PtCa2Si (P2_1/m); PET-OMAD-S (machine-learned potential); bulk modulus K 57 GPa
V5TaSi2 (P-4m2); PET-OMat-S (machine-learned potential); bulk modulus K 176 GPa
Ru3Rh2Co7 (P3m1); r²SCAN (remark: doubtful); bulk modulus K 244 GPa
Ti3FeCoZn (I4/mmm); PET-OMat-S (machine-learned potential); bulk modulus K 138 GPa
Ga3AlCd4As4S4 (R3m); SevenNet-0 (machine-learned potential); bulk modulus K 52 GPa
ScZrRuIr (F-43m); PET-OMAD-S (machine-learned potential); bulk modulus K 176 GPa
Ni4Co3Fe2Mn (Pmm2); PBEsol (remark: doubtful); bulk modulus K 218 GPa
CdCs2GeTe4 (I-42m); PBEsol; bulk modulus K 17 GPa
SnBa5S6 (C2/m); PBEsol; bulk modulus K 48 GPa
Ag2BeCl4 (I-42m); PBEsol; bulk modulus K 20 GPa
Cu5NiPt2 (R3m); PET-OMat-S (machine-learned potential); bulk modulus K 171 GPa
Zn10Au3PdMg2 (Cm); PET-MAD-S 1.6 (machine-learned potential); bulk modulus K 82 GPa